First-principles data

Q: What does our DFT code (PBE) give for Pd on 2-plane BeTe on InP(110)?
A: The electron SBH is 0.486 eV and the work of separation per unit area is 0.584 J/m^2.

Q: What does PBE give for cubic BaIr (Pm-3m, No. 221)?
A: The D_calc is 10.20 g/cm3, the cohesive energy is 4.18 eV per atom and the N(E_F) is 1.01 per eV per atom.

Task: estimate the VASP (PBE+U) result for Ag(100)|NiO|MnO|MnO.
Answer: electronic work function φ 2.98 eV, ordering energy ΔE 64.5 meV and work of separation per unit area 0.495 J/m^2

Q: What does r2SCAN+rVV10 give for tetragonal CaPdH2 (P4/mmm, No. 123)?
A: The D_calc is 5.21 g/cm3, the signed distance to the hull of all other phases (positive above) is 16 meV per atom, the cohesive energy is 3.45 eV per atom and the N(E_F) is 0.25 per eV per atom.

Q: What does r2SCAN give for thortveitite-type magnesium pyrophosphate?
A: The formation energy per atom is -2.78 eV per atom.

Task: estimate the VASP (PBEsol) result for InP with 1.5×10¹⁴ cm⁻³ Be at +0.6% strain (remark: the next with an even envelope).
Answer: energy separation to the next level 22.6 meV

Task: estimate the B3LYP-D3(BJ) result for (dimethylamino)(methyl)silane at 300 °C.
Answer: surface reaction energy on oxide -0.70 eV

Task: estimate the RPBE result for Pt/Re/Ru(0001) under −1% strain at 170 °C.
Answer: centre of gravity of the d band -3.02 eV, lowest second-layer exchange energy 0.23 eV and adsorption energy per adsorbed CO -0.872 eV

Task: estimate the PBE-D3(BJ) result for LAU-framework SiO2 at a temperature of 335 K and a pressure of 0.8 bar.
Answer: relative energy (quartz form = 0) 11.5 kJ/mol per T

Q: What does PBEsol give for In2PSb at −2% strain?
A: The formation energy relative to the binaries is 49.7 meV per atom.

Experimentally, CuAlTe2 (I-42d) has a band gap of 2.06 eV (approximate).
Task: estimate the HSE06 result for CuAlTe2 (I-42d).
Answer: calculated band gap 2.27 eV

Task: estimate the r2SCAN result for Rb4SiO4 (P42/nmc).
Answer: formation energy per atom -2.12 eV per atom